Computed values

According to OFR2, sulfur-site nitrogen in rhombohedral Hf<sub>2</sub>CS (R3m, #160) (11.1% N-doped) has an electronic DOS in a window of about ±0.4 eV centered on the Fermi energy of 0.152 states/eV per atom.